Simulation summary

With r2SCAN, we obtain for Co$_3$Pt (space group No. 59) a ρ of 12.87 g/cm^3, an energy above the convex hull of competing phases of 21 meV per atom, a cohesive energy of 5.06 eV per atom and a density of states at the Fermi level of 0.51 per eV per atom. With r2SCAN+rVV10, we obtain for LiMoCl$_4$ (space group No. 10) a ρ of 3.15 g/cm^3, an energy above the convex hull of competing phases of 21 meV per atom and a cohesive energy of 3.68 eV per atom. With PBE, we obtain for Hf$_2$Fe$_3$Sb$_2$ (space group No. 160) a ρ of 11.06 g/cm^3 and a cohesive energy of 5.03 eV per atom. Calculations on ReRu$_2$Rh$_2$Ir$_3$ (space group No. 65) with PBE yield a ρ of 17.10 g/cm^3, an energy above the convex hull of competing phases of 32 meV per atom, a cohesive energy of 6.90 eV per atom and a density of states at the Fermi level of 1.00 per eV per atom. Calculations on Tl8TeSe3 (space group P-4) with PBE yield a ρ of 7.97 g/cm^3, an energy above the convex hull of competing phases of 85 meV per atom and a cohesive energy of 2.46 eV per atom. With r2SCAN+D4, we obtain for (POCl$_3$)$_2$(Cl$_2$) (space group No. 2) a ρ of 1.98 g/cm^3 and an energy above the convex hull of competing phases of 13 meV per atom. With PBE, we obtain for ε-FeSi (space group P213) a ρ of 6.33 g/cm^3, an energy above the convex hull of competing phases of -98 meV per atom and a cohesive energy of 5.25 eV per atom. Experiment gives it a density of 6.16 g/cm³ (X-ray). With r2SCAN, we obtain for oxyapatite (Ca$_{10}$O(PO$_4$)$_6$) a ρ of 3.09 g/cm^3, an energy above the convex hull of competing phases of 3 meV per atom and a cohesive energy of 5.88 eV per atom. Calculations on GdZrAs (space group No. 139) with r2SCAN yield a ρ of 7.91 g/cm^3, an energy above the convex hull of competing phases of 36 meV per atom, a cohesive energy of 5.32 eV per atom and a density of states at the Fermi level of 0.55 per eV per atom. Calculations on CsLi4Au (space group I4/mcm) with r2SCAN yield a ρ of 3.20 g/cm^3 and a cohesive energy of 1.91 eV per atom. Calculations on zinc tantalate (space group No. 162) with r2SCAN yield a ρ of 8.34 g/cm^3 and a cohesive energy of 6.52 eV per atom. With r2SCAN+rVV10, we obtain for V$_2$H(PO$_4$) (space group No. 141) a ρ of 3.74 g/cm^3, an energy above the convex hull of competing phases of 127 meV per atom and a cohesive energy of 5.42 eV per atom. Calculations on WO2 (space group Pbcn) with r2SCAN yield a ρ of 10.97 g/cm^3, an energy above the convex hull of competing phases of 51 meV per atom, a cohesive energy of 6.60 eV per atom and a density of states at the Fermi level of 0.17 per eV per atom. Experimentally, WO2 (P21/c) has a cohesive energy of 6.71 eV per atom (heats of formation). Experimentally, WO2 (monoclinic, P21/c) has a density of 10.82 g/cm³ (X-ray density). With PBE, we obtain for Mo$_4$NiSiB$_2$ (space group No. 140) a ρ of 8.46 g/cm^3, an energy above the convex hull of competing phases of 68 meV per atom, a cohesive energy of 6.26 eV per atom and a density of states at the Fermi level of 0.71 per eV per atom. Calculations on hexagonal uranous-uranic oxide with r2SCAN yield a ρ of 8.44 g/cm^3, a cohesive energy of 6.99 eV per atom and a density of states at the Fermi level of 0.52 per eV per atom. Experimentally, U3O8 (pitchblende) has a density of 8300 kg/m³ (298 K). Calculations on ZnHfN$_2$ (space group No. 156) with r2SCAN yield a ρ of 9.37 g/cm^3 and a cohesive energy of 5.53 eV per atom.